Calculated properties

According to DFT-r2SCAN, Ni on Hf's site in monoclinic HfO2 (P21/c) (net spin 2 μB at charge +2 and 1 μB at charge +1) (remark: the same atoms are lower as another defect; one charge would lose its carrier to a band; such energies were too low in their lab check) has a vertical photoluminescence energy for electron capture at charge +2 of 4.20 eV.